First-principles data

hydroxylated monoclinic HfO₂(1̄11) at 2.3 terminal and 2.3 bridging OH per 100 Å², after adsorbing 4.6 HF per 100 Å², 1.31 nm² cell | RPBE//r2SCAN+rVV10 (remark: a rebuilt layer, which a real surface needn't reach) | shift of the vacuum level from the unmodified surface (against the potential deep in the slab): -0.47 eV
reaction Ru(EtCp)* + O* → Ru(cyclo[C(CHCH3)CHCHCHCH])* + OH* on Ru(10-11) | RPBE//rev-vdW-DF2 (remark: this method puts whole depositions too far uphill) | reaction energy (each species adsorbed separately): 0.75 eV
F_Si in ZrSi₂(021) (Si termination, depth 5.6 Å), axes c < a < b | RPBE on rescaled rev-vdW-DF2 geometries (remark: the same calculation in rev-vdW-DF2 missed its lab check on pure metals) | substitution energy (F taken from gaseous HF minus ½ H2, Si returned to solid Si): 1.48 eV
2H-molybdenum(IV) selenide, Si_Se, in the growth that favours it most, with chemical potentials relative to the elements of -0.59 eV for Si and -0.98 eV for Se | r2SCAN+rVV10 with HSE06 band edges (remark: not checked against measurements) | formation energy with Fermi level at valence band top (charge 0): 2.48 eV | formation energy with Fermi level at valence band top (charge -1): 3.07 eV | formation energy with Fermi level in mid gap: 2.37 eV
bare Co(0001), O atom (bonded to C, and to Co of the surface; one of 3 alike) of intact adsorbed Mo(CO)6, coverage 1.19 per nm² | r2SCAN ΔSCF on r2SCAN+rVV10 geometries (remark: not checked against measurements; at best metastable, as a reacted form is lower) | core-level O 1s binding-energy shift (relative to O bonded to C in gaseous hexacarbonylmolybdenum, after adding the adsorbate-free surface's work function): -3.99 eV | initial-state part of the O 1s shift (relative to O bonded to C in gaseous hexacarbonylmolybdenum, after adding the adsorbate-free surface's work function): -0.82 eV | final-state (screening) part of the O 1s shift (relative to O bonded to C in gaseous hexacarbonylmolybdenum, after adding the adsorbate-free surface's work function): -3.17 eV
bare W(110) surface, reaction C5H13O2Si* + H2O → C5H14O2Si + OH* at a full inhibitor layer of trimethoxy(propyl)silane (bound by Si(nPr)(OMe)3 → SiC5H13O2* + CH2O* + ½ H2; 2.0 per nm²), 1.48 nm² cell, gas at 10 Pa | transition-state theory on optB88-vdW//r2SCAN+rVV10 (remark: r2SCAN+rVV10 missed its lab check on layers' densities and losses; a higher saddle may lie on the way; the reference surface relaxed to a lower form) | Arrhenius activation energy of the reaction from the adsorbed state (250 °C): 0.19 eV | log10 of the rate constant of the reaction from the adsorbed state in s⁻¹ (250 °C): 11.5 | log10 of the reaction probability per collision (250 °C): -3.5
gas-phase reaction Sc(OMe)3 + H2O → Sc(OH)(OMe)2 + MeOH | ωB97M-V//PBE0-D3(BJ) (remark: not checked against measurements) | reaction enthalpy at 298 K: 6.0 kJ/mol | Gibbs energy of reaction at 298 K and 1 bar: 2 kJ/mol | Gibbs energy of reaction at 500 K and 1 bar: -3 kJ/mol | Gibbs energy of reaction at 700 K and 1 bar: -8 kJ/mol
TiN(111), with a full layer of O in the places of the next N, and H on one O in three, reaction O-H* + HfCl4 → O-HfCl3* + HCl (first ligand exchange), 0.93 nm² cell | r2SCAN+rVV10 | length of the new Hf-O bond in the product: 2.18 Å
SiMe3(NHSiMe3) adsorbed on bare AlN(10-10), coverage 0.59 per nm², reacted: split into Si2C5H16N (on Al and N) and CH3 (on Al), 1 Si-C bond opened | ωB97M-V//r2SCAN+rVV10 (remark: not checked against measurements; other products may be lower) | reactive adsorption energy from the gas (negative if exothermic): -3.89 eV
thermal atomic layer deposition of IrAl on the Al/Ir-terminated IrAl(110) surface using iridium acetylacetonate (Ir(acac)3) followed by AlI₃ and then H₂, doses: 10 Pa for 2 s then 100 Pa for 10 s then 100 Pa for 10 s, with 5 s purges, acac: acetylacetonate | a mean-field microkinetic model on RPBE//rev-vdW-DF2 (worse than guessing on published processes) (remark: this model missed its lab check; the model has no sink for the precursor's carbon, so any that stays limits growth; no growth of IrAl; that may be false, as this functional puts deposition too far uphill) | net Al growth per cycle (400 °C): 0.00 atoms/nm² | net Ir growth per cycle (400 °C): 0.00 atoms/nm²
interstitial Cu atom in amorphous hydrogenated silicon carbonitride, a-SiCN:H, containing 21 at.% H, mean over cells' lowest sites | DD-PBE0 on r2SCAN geometries (remark: not checked against measurements; the glass is a bond-switching model; the guest binds to a flaw of the glass in some cells; charge or spin leaves the guest in some cells) | transition level above valence band (0/-1): 2.46 eV
Al [Fm-3m], interstitial O, most stable site, O next to 4 Al, O taken from H2O with release of H2 | r2SCAN (remark: this method missed its lab check on heats of solution) | solution energy (without zero-point energy): -1.06 eV | solution energy (with zero-point energy): -1.28 eV
Al migration along the N-terminated Cu(111)/TiN(111) coincidence interface, matched at 4:3 surface cells, rotated by 30°, TiN strained by -2.4% and -2.4% | PBEsol (remark: the same calculation in r2SCAN missed its lab check; an idealized interface) | migration barrier of the pair of substitutional Al and a vacancy on Cu sites (along [-101]): 0.82 eV | migration barrier of the pair of substitutional Al and a vacancy on Cu sites (along [1-21]): 0.82 eV
hafnium zirconate (HfZrO₄) [Pc, No. 7], Coᵢ diffusion, an ordered alloy, path: the lowest for long-range travel along one line, charge +3 | r2SCAN (remark: a change of spin could lower the barrier; a rival form or path lies close; not checked against measurements) | migration volume (positive if pressure raises the barrier): 0.1 Å³
gas-phase reaction cyclo[CH(SiI3)CHCHCHCH] → Cp + SiI3 | r2SCAN+rVV10//PBE0-D3(BJ) (remark: not checked against measurements) | reaction enthalpy at 298 K: 251.2 kJ/mol
moly disilicide (MoSi₂) [I4/mmm, No. 139], C11b structure, in compression along [110], other stresses relaxed | r2SCAN | distance between the Si-Si neighbours that the load stretches most (at 0% compressive strain): 2.575 Å | distance between the Si-Si neighbours that the load stretches most (at 0.8% compressive strain): 2.579 Å | distance between the Si-Si neighbours that the load stretches most (at 2% compressive strain): 2.587 Å | distance between the Si-Si neighbours that the load stretches most (at 4% compressive strain): 2.602 Å | distance between the Si-Si neighbours that the load stretches most (at 6% compressive strain): 2.620 Å | distance between the Si-Si neighbours that the load stretches most (at 8% compressive strain): 2.644 Å
non-crystalline Si₃N₄, reaction Si-N + H2S → Si-SH + H-N of one molecule with one Si-N bond, at one 1.81 Å bond picked as typical, with the attacked Si bonded to 4 N, and the leaving N to 3 Si at angles of 114° and 125° to the bond | r2SCAN on r2SCAN+rVV10 geometries (remark: barely checked against measurements; a learned potential made the glass; other bonds change too; probably about 0.2 eV too low, to judge by coupled cluster on molecules; the highest of 2 saddles; includes the molecule's move from another atom, where it may react more easily; a higher saddle may lie on the way) | activation barrier (from the molecule's lowest state beside the bond): 1.01 eV
stepped Cl-covered Si(001)-(2×1) with SB steps of the rebonded type, reaction SiCl2(g) + Cl* → SiCl3* (insertion in a surface bond) at a surface Si atom that is rebonded to a step, 4.73 nm² cell | transition-state theory on rev-vdW-DF2//r2SCAN+rVV10 (remark: not checked against measurements) | log10 of the rate constant of crossing the barrier in s⁻¹ (from the adsorbed state, 800 °C): 10.1 | log10 of the rate constant of crossing the barrier in s⁻¹ (from the adsorbed state, 1000 °C): 10.6
amorphous InGaZnO4, Ga atom (bonded to 4 O; 2.56 Å from the defect) at interstitial H (charge -1; as H on metal; nearest metals Zn at 1.6 Å, Zn at 1.8 Å, Ga at 2.6 Å, Zn at 2.7 Å and In at 3.2 Å) | r2SCAN (remark: such values missed their lab check; a learned potential made the glass; usually not the lowest form at this charge) | quadrupole coupling C_Q of ⁷¹Ga: 12.2 MHz | field-gradient asymmetry η: 0.89
Ge (Fd-3m) substitutionally doped with 1.4×10²¹ cm⁻³ Te (3.12 at.%), periodic array of neutral dopants, at the undoped r2SCAN lattice, no spin-orbit coupling, conduction band edge taken at L | HSE06 on r2SCAN geometries (remark: not checked against measurements) | shift of the valence band edge on doping (aligned at the host's cores): -0.176 eV | spectral weight kept by the valence band edge: 95 % | share of the valence band edge on Te: 4.6 % | shift of the conduction band edge on doping (aligned at the host's cores): -0.192 eV | spectral weight kept by the conduction band edge: 97 % | share of the conduction band edge on Te: 3.7 %
dissociative electron attachment to gas-phase RuOI₂ yielding RuI₂⁻ + O | r2SCAN-D4//ωB97X-D3(BJ) (remark: not checked against measurements; a ground state's spin is unsure) | thermochemical threshold energy at 0 K: 2.03 eV
the aqueous cleavage of the Ge-O bond of GeF3-OSiH3 (a cluster model of SiGe's oxide) by water, 3 further explicit waters, in pure water, associative path | PBE0-D3(BJ)/SMD//B3LYP-D4 (remark: this method missed its lab check; the change with temperature is unreliable) | log10 of the Eyring rate per bond in s⁻¹ (80 °C, in pure water): 6.0 | log10 of the Eyring rate per bond in s⁻¹ (160 °C, in pure water): 7.3
wurtzite GaN(0001) capacitor with B-terminated TiB₂(0001) electrodes under short-circuit boundary conditions, 8 cation planes thick, AlB2-type TiB2 strained to fit the film, abrupt single-domain model | r2SCAN+rVV10 (remark: this method missed its lab check; the electrode is strained by up to 5.2%; carriers spilled into the film in r2SCAN+rVV10, so barriers and fields reflect a pinned band edge, not the interface; includes any change in the interface's bonding) | change in the electron barrier on polarization switching (pointing away from the electrode minus toward it): -1.44 eV | change in the electron barrier on polarization switching (pointing away from the electrode minus toward it, scaled to a thick film): -1.37 eV | effective screening length: -0.045 Å
gas-phase reaction Mg(iPrCp)2 → Mg(iPrCp) + iPrCp | a collision-limit estimate on CCSD(T)//PBE0-D3(BJ) (remark: not checked against measurements) | log10 of an upper bound on the high-pressure rate constant in s⁻¹ (200 °C): -16.2 | log10 of an upper bound on the high-pressure rate constant in s⁻¹ (300 °C): -9.6 | log10 of an upper bound on the high-pressure rate constant in s⁻¹ (400 °C): -5.0